Ru2Ir9Co [P4/mmm], +1.2% biaxial strain in the (001) plane by GGA-PBEsol (remark: doubtful) -> largest spin moment on one atom 0.615 μB
Co2PdSiO4 [Fmm2], -3% biaxial strain in the (001) plane by HSE06 hybrid DFT -> largest spin moment on one atom 2.616 μB
C12H10CuN12 [P-1], -0.75% biaxial strain in the (001) plane by r2SCAN+D4 -> largest spin moment on one atom 0.678 μB
CrGeO3 [Pmma], spins alternating (100) planes by DFT-LDA -> largest spin moment on one atom 3.010 μB, energy relative to the ferromagnetic start -39.05 meV per Cr atom
TaMnCo2 [P4/mmm], spins parallel by BLYP -> largest spin moment on one atom 1.847 μB
RuGaCl6 [R-3], -1.5% biaxial strain in the (0001) plane by r2SCAN meta-GGA -> largest spin moment on one atom 0.749 μB, energy relative to the unstrained cell 2.215 meV/atom, mean in-plane stress, positive in tension -1.174 GPa
Sc5MnPd4 [P4/mmm], spins alternating (001) planes by HSE06 hybrid DFT (remark: doubtful) -> largest spin moment on one atom 3.909 μB
KRuO3 [P2_1/c], -0.5% biaxial strain in the (001) plane by GGA-PBEsol (remark: doubtful: the cell isn't fully relaxed) -> largest spin moment on one atom 0.110 μB, energy relative to the unstrained cell 0.250 meV/atom, mean in-plane stress, positive in tension -0.044 GPa